DFT results

crystal	case	method	remark	result
a free-standing (011) film of 8 cation layers cut from monoclinic (P21/c) Hf0.5Zr0.5O2	Hf and Zr in alternate planes, with 1 × (O added as a peroxide) on each face per 38 Å² cell	one-shot HSE06 on r²SCAN+rVV10 orbitals and geometries	this method missed its lab check; the k-mesh can miss a band edge	ionization energy (IE) from the bulk VBM to the higher of the two faces' vacuum levels 8.35 eV; ionization energy (IE) from the bulk VBM to the lower of the two faces' vacuum levels 8.21 eV
a free-standing (100) film of 6 cation layers cut from polar orthorhombic (Pca21) ZrO2	polar axis c, 1×2 cell, bare, doped with 1 Sn for Zr per 51 Å² cell, dopants in the outermost cation layer	one-shot HSE06 on r²SCAN+rVV10 orbitals and geometries	not checked against measurements; the doped film is only metastable; the k-mesh can miss a band edge	ionisation energy at the face closer to the dopants 8.25 eV; ionization potential on the side away from the dopants 8.35 eV; electron affinity Eea of the film face nearer the dopant atoms 3.69 eV; electron affinity (E_vac − EC), far face 3.79 eV; computed band gap (counting any surface states) 4.55 eV
a free-standing (100) film of 6 cation layers cut from polar orthorhombic (Pca21) Hf0.5Zr0.5O2	polar axis c, Hf and Zr in alternate planes, 1×2 cell, bare, doped with 1 La for Hf and 1 F for O per 51 Å² cell, dopants in the middle layers	one-shot HSE06 on r²SCAN+rVV10 orbitals and geometries	not checked against measurements; the k-mesh can miss a band edge	IP (face with the higher vacuum level prior to doping) 8.26 eV; IP (face with the lower vacuum level prior to doping) 8.41 eV; χ at the face whose vacuum level was higher before doping 2.88 eV; electron affinity at the face with the lower vacuum level before doping 3.04 eV; computed band gap (counting any surface states) 5.38 eV
freestanding HfO2 membrane with (100) faces and 8 cation layers, derived from the tetragonal P42/nmc polymorph	indexed on a 3.6 × 3.6 × 5.2 Å cell, 2×1 cell, bare	one-shot HSE06 on r²SCAN+rVV10 orbitals and geometries	this method missed its lab check; it may have no barrier to the lower form; only metastable; the k-mesh can miss a band edge	ionization energy (IE) from the bulk VBM to the higher of the two faces' vacuum levels 9.45 eV; ionization energy (IE) from the bulk VBM to the lower of the two faces' vacuum levels 7.85 eV
cubic MgO (100) slab model (rock salt, Fm-3m, 7 cation layers, no substrate)	3×3 cell, bare, doped with 1 Ba for Mg per 79 Å² cell, dopants in the outermost cation layer	r²SCAN+rVV10	not checked against measurements; the k-mesh can miss a band edge	ionisation energy at the face closer to the dopants 4.10 eV; ionization potential on the side away from the dopants 5.48 eV; electron affinity Eea of the film face nearer the dopant atoms 0.69 eV; electron affinity (E_vac − EC), far face 2.07 eV; computed band gap (counting any surface states) 3.40 eV
freestanding ZrO2 membrane with (101) faces and 6 cation layers, derived from the tetragonal P42/nmc polymorph	indexed on a 3.6 × 3.6 × 5.2 Å cell, with 2 H2O taken up on each face, doped with 2 La for Zr and 1 O vacancy per 45 Å² cell, dopants in the second cation layer	one-shot HSE06 on r²SCAN+rVV10 orbitals and geometries	not checked against measurements; includes a lasting rearrangement of the host; sensitive to the arrangement of H; the k-mesh can miss a band edge	ionisation energy at the face closer to the dopants 6.99 eV; ionization potential on the side away from the dopants 7.70 eV; electron affinity Eea of the film face nearer the dopant atoms 1.66 eV; electron affinity (E_vac − EC), far face 2.37 eV; computed band gap (counting any surface states) 5.33 eV
unsupported 6-cation-layer HfO2 (111) slab cleaved from the monoclinic P21/c phase	bare, doped with 2 Al for Hf and 1 O vacancy per 49 Å² cell, dopants in the middle layers	r²SCAN+rVV10	not checked against measurements; the k-mesh can miss a band edge	ionization energy of the surface with the higher vacuum level 7.18 eV; ionisation energy on the lower-vacuum-level side 6.70 eV; electron affinity (EA) at the higher-vacuum-level face 2.97 eV; electron affinity (EA) on the lower-vacuum-level side 2.49 eV; computed band gap (counting any surface states) 4.21 eV
a free-standing (0001) film of 7 cation layers cut from wurtzite (P63mc) AlN	2×2 cell, with 3 × (OH⁻ added on the positive face and H⁺ added on the negative face), doped with 1 Y for Al per 33 Å² cell, dopants in the outermost cation layer at the polarization's negative face	r²SCAN+rVV10	not checked against measurements; includes a lasting rearrangement of the host; sensitive to the arrangement of H; the k-mesh can miss a band edge	IE (positive polar face) 5.37 eV; ionization energy of the negative polar surface 1.51 eV; electron affinity of the positive polar surface 4.96 eV; P− surface electron affinity 1.09 eV; computed band gap (counting any surface states) 0.42 eV
a free-standing (001) film of 6 cation layers cut from monoclinic (P21/c) ZrO2	2×1 cell, bare, doped with 1 Sr for Zr and 1 O vacancy per 54 Å² cell, dopants in the second cation layer	r²SCAN+rVV10	not checked against measurements; the k-mesh can miss a band edge	ionisation energy at the face closer to the dopants 7.09 eV; ionization potential on the side away from the dopants 8.11 eV; electron affinity Eea of the film face nearer the dopant atoms 2.87 eV; electron affinity (E_vac − EC), far face 3.89 eV; computed band gap (counting any surface states) 4.22 eV
freestanding (001)-oriented ZrO2 thin film 6 cation layers thick, cut from the ferroelectric orthorhombic Pca2_1 phase	polar axis c, 1×2 cell, with 2 × (OH⁻ added on the positive face and H⁺ added on the negative face), doped with 1 Ba for Zr and 1 O vacancy per 53 Å² cell, dopants in the outermost cation layer at the polarization's negative face	r²SCAN+rVV10	not checked against measurements; includes a lasting rearrangement of the host; sensitive to the arrangement of H; the k-mesh can miss a band edge	IE (positive polar face) 6.69 eV; ionization energy of the negative polar surface 6.35 eV; electron affinity of the positive polar surface 2.66 eV; P− surface electron affinity 2.32 eV; computed band gap (counting any surface states) 4.03 eV
freestanding (100)-oriented film of TiO2 in the α-PbO2 structure (Pbcn, 6 cation layers thick)	indexed on a 4.5 × 5.5 × 4.9 Å cell, with 1 H2O taken up on each face per 27 Å² cell	one-shot HSE06 on r²SCAN+rVV10 orbitals and geometries	this method missed its lab check; sensitive to the arrangement of H; the k-mesh can miss a band edge	average bulk-referenced IP of the two surfaces 8.09 eV
freestanding (100)-oriented HfO2 thin film 6 cation layers thick, cut from the ferroelectric orthorhombic Pca2_1 phase	polar axis c, 1×2 cell, bare, doped with 2 Dy for Hf and 1 O vacancy per 51 Å² cell, dopants in the middle layers	r²SCAN+rVV10	not checked against measurements; the doped film is only metastable; the k-mesh can miss a band edge; 4f levels left out	ionization energy of the surface with the higher vacuum level 7.67 eV; ionisation energy on the lower-vacuum-level side 7.25 eV; electron affinity (EA) at the higher-vacuum-level face 3.82 eV; electron affinity (EA) on the lower-vacuum-level side 3.40 eV; computed band gap (counting any surface states) 3.85 eV
wurtzite GaN (10-10) slab model (space group P63mc, 6 cation layers, no substrate)	2×1 cell, bare, doped with 1 Sc for Ga per 33 Å² cell, dopants in the outermost cation layer	r²SCAN+rVV10	not checked against measurements; the k-mesh can miss a band edge	ionisation energy at the face closer to the dopants 4.21 eV; ionization potential on the side away from the dopants 5.93 eV; electron affinity Eea of the film face nearer the dopant atoms 2.30 eV; electron affinity (E_vac − EC), far face 4.02 eV; computed band gap (counting any surface states) 1.91 eV
freestanding (10-10)-oriented α-Ga2O3 (corundum structure, R-3c) film 3 cation layers thick	indexed on a 5.0 × 5.0 × 13.4 Å cell, bare	r²SCAN+rVV10	not checked against measurements; the film left that phase as it relaxed, and what it became depends on the search; the k-mesh can miss a band edge	ionization energy of the surface with the higher vacuum level 7.92 eV; ionisation energy on the lower-vacuum-level side 7.26 eV; electron affinity (EA) at the higher-vacuum-level face 5.41 eV; electron affinity (EA) on the lower-vacuum-level side 4.74 eV; computed band gap (counting any surface states) 2.51 eV
6-cation-layer CeO2(100) slab (fluorite, Fm-3m) in vacuum	in-plane lattice relaxed, with areas as cut, bare	HSE06 on r²SCAN+rVV10 geometries	not checked against measurements; the k-mesh can miss a band edge	IP (average of both sides) 8.16 eV; average electron affinity (EA) of the top and bottom surfaces 4.94 eV; computed band gap (counting any surface states) 3.22 eV
freestanding ZrO2 membrane with (101) faces and 6 cation layers, derived from the tetragonal P42/nmc polymorph	indexed on a 3.6 × 3.6 × 5.2 Å cell, with 2 H2O taken up on each face, doped with 1 Si for Zr per 45 Å² cell, dopants in the second cation layer	one-shot HSE06 on r²SCAN+rVV10 orbitals and geometries	not checked against measurements; sensitive to the arrangement of H; the k-mesh can miss a band edge	ionisation energy at the face closer to the dopants 7.87 eV; ionization potential on the side away from the dopants 7.57 eV; electron affinity Eea of the film face nearer the dopant atoms 2.05 eV; electron affinity (E_vac − EC), far face 1.76 eV; computed band gap (counting any surface states) 5.82 eV